compound & space group & case & method & remark & result \\
\hline
(OH + H)/Ge(100)-(2×1) with one pair on every dimer and all pairs oriented alike along the row & - & band of the torsion of OH bonded to Ge (one mode per cell) at the reacting site after the step O-H* + Hf(NMe2)4 → O-Hf(NMe2)3* + HNMe2, lateral cell size 1.3 nm² & rev-vdW-DF2 & the product may have lower forms & harmonic vibrational wavenumber ν̃ 744 1/cm \\
4H-carborundum & - & interstitial H atom neighboring a missing Si atom, 4H polytype, charge -1, C3v symmetry, local vibrational mode: the highest of 3, mainly a stretch of C-H & PBEsol at r2SCAN's lattice & the ground state's spin is unsure & ω_harm 2894 1/cm \\
NH2-terminated α-cristobalite SiO2(101) (4.9 NH2/nm²) & - & band of the scissor of NH2 bonded to Si (the lower in wavenumber of 2 such; 4 modes per cell), lateral cell size 1.6 nm² & GGA-PBEsol & such values missed their lab check in r2SCAN+rVV10; one of several forms of this termination & intensity-weighted average harmonic wavenumber 1503 1/cm \\
(110)-oriented silicon with hydrogen surface termination outside the reaction site & - & gain peak (mostly the Si-H stretch of SiH bonded to three Si) in the infrared difference spectrum (after less before, reacting groups only, field normal to the surface, 20 cm-1 line width) of the step PH3(g) → PH2* + H* (at two bonded surface atoms (bare Si and bare Si)), lateral cell size 1.3 nm² & r2SCAN+rVV10 & the product may have lower forms & harmonic vibrational wavenumber ν̃ 2164 1/cm \\
H-terminated Si0.5Ge0.5(100)-(2×1) (one H per dimer atom) & - & band of the bend of SiH bonded to two Ge and Si (2 modes per cell) at the reacting site before the step Si-H* + MoO2Cl2 → Si-MoO2Cl* + HCl, lateral cell size 1.2 nm² & r2SCAN+rVV10 & one random arrangement of the alloy & intensity-weighted average harmonic wavenumber 613 1/cm; harmonic frequency of the deuterated isotopologue (D replacing H) 454 1/cm \\
hydroxylated m-HfO2(001) (7.6 μ-OH per nm²) & - & band of the O-H stretch of OH bonded to two Hf (one mode per cell) at the reacting site after the step O-H* + HfCl4 → O-HfCl3* + HCl, lateral cell size 1.1 nm² & rev-vdW-DF2 & such values missed their lab check in r2SCAN+rVV10; the product may have lower forms & harmonic vibrational wavenumber ν̃ 3698 1/cm \\
α-Al2O3 & R-3c & C on Al's site next to C on Al's site, charge +2, Ci symmetry, local vibrational mode: the 2nd highest of 6, shared by the defect's C and C & PBEsol at r2SCAN's lattice & its lab check passed, but had no case like this & ω_harm 1482 1/cm \\
wurtzite zinc(II) oxide & - & interstitial H atom neighboring Ag at the Zn position, charge 0, Cs symmetry, local vibrational mode: the highest of 4, mainly a stretch of O-H & RPBE at r2SCAN's lattice & - & ω_harm 3316 1/cm \\
β-Si3N4(0001) with 6.0 NH2 and 6.0 NH per nm² & - & gain peak (mostly the symmetric C-H stretch of CH3 bonded to C) in the infrared difference spectrum (after less before, reacting groups only, field normal to the surface, 20 cm-1 line width) of the step N-H* + Si(nPr)Cl3 → N-Si(nPr)Cl2* + HCl, 1.5 nm² cell & r2SCAN+rVV10 & such values missed their lab check in r2SCAN+rVV10; the product may have lower forms & harmonic vibrational wavenumber ν̃ 3012 1/cm \\
hydroxylated MgO(111), with 13.1 bridging OH per nm² & - & band of the rock of CH3 bonded to Si (the 2nd highest in wavenumber of 3 such; 2 modes per cell) at the reacting site after the step O-H* + SiMe3(NMe2) → O-SiMe3* + HNMe2, lateral cell size 0.9 nm² & rev-vdW-DF2 & such values missed their lab check in r2SCAN+rVV10; the product may have lower forms & intensity-weighted average harmonic wavenumber 748 1/cm \\
gaseous MoO2I & - & name: iododioxomolybdenum & ωB97X-D3(BJ) & - & harmonic frequency 1 of 6 (lowest to highest) 104 1/cm; harmonic frequency 2 of 6 (lowest to highest) 141 1/cm; harmonic frequency 3 of 6 (lowest to highest) 232 1/cm; harmonic frequency 4 of 6 (lowest to highest) 374 1/cm; harmonic frequency 5 of 6 (lowest to highest) 1029 1/cm; harmonic frequency 6 of 6 (lowest to highest) 1085 1/cm \\
zircon-type hafnium orthosilicate & - & P at the Si position, charge +1, D2d symmetry, local vibrational mode: the only one & RPBE at r2SCAN's lattice & its lab check passed, but had no case like this; may lie within the host's longitudinal optical band & ω_harm 1126 1/cm \\
gaseous GeF2Cl & - & name: chlorodifluorogermyl radical & ωB97X-D3(BJ) & - & harmonic frequency 1 of 6 (lowest to highest) 162 1/cm; harmonic frequency 2 of 6 (lowest to highest) 203 1/cm; harmonic frequency 3 of 6 (lowest to highest) 244 1/cm; harmonic frequency 4 of 6 (lowest to highest) 435 1/cm; harmonic frequency 5 of 6 (lowest to highest) 709 1/cm; harmonic frequency 6 of 6 (lowest to highest) 720 1/cm \\
gaseous Al(NH2) & - & name: amidoaluminium & ωB97X-D3(BJ) & - & harmonic frequency 1 of 6 (lowest to highest) 427 1/cm; harmonic frequency 2 of 6 (lowest to highest) 464 1/cm; harmonic frequency 3 of 6 (lowest to highest) 755 1/cm; harmonic frequency 4 of 6 (lowest to highest) 1560 1/cm; harmonic frequency 5 of 6 (lowest to highest) 3561 1/cm; harmonic frequency 6 of 6 (lowest to highest) 3650 1/cm \\
AlN(10-10) slab with a single H adsorbed on every top-layer N and a single NH2 on every top-layer Al & - & band of the Al-N stretch of NH2 bonded to Al (mixed with the motion of the slab's own bonds; one mode per cell) at the reacting site after the step N-H* + Hf(NMe2)4 → N-Hf(NMe2)3* + HNMe2, lateral cell size 0.9 nm² & r2SCAN+rVV10 & noisy force constants; the product may have lower forms & harmonic vibrational wavenumber ν̃ 723 1/cm; harmonic frequency of the deuterated isotopologue (D replacing H) 707 1/cm \\
ordered Hf0.5Zr0.5O2 & Pc, No. 7 & O self-interstitial neighboring an interstitial H atom, polar orthorhombic phase, Hf and Zr in alternate (001) planes, charge -1, at a 3-fold site of O, C1 symmetry, local vibrational mode: the 3rd highest of 3 found about its light atoms, a bend or wag of H across its bond to O & RPBE at r2SCAN's lattice & further local modes may be missing & ω_harm 902 1/cm \\
gaseous MoI2⁻ & - & sextet, anion of: molybdenum diiodide & ωB97X-D3(BJ) & - & harmonic frequency 1 of 4 (lowest to highest) 41 1/cm; harmonic frequency 2 of 4 (lowest to highest) 43 1/cm; harmonic frequency 3 of 4 (lowest to highest) 133 1/cm; harmonic frequency 4 of 4 (lowest to highest) 232 1/cm \\